r2SCAN gives ZrLi$_{11}$Sb$_5$ (Cm) a maximum e$_{31}$,f of 0.22 C m⁻².